TaN [P-62m], Ge on Ta's site, the lowest of the inequivalent sites; r2SCAN meta-GGA; partial charge on germanium from Bader analysis 0.58 e; Ge magnetic moment 0 Bohr magnetons; V_rel 0.7 Å3; minimum Ge-N distance 2.14 Å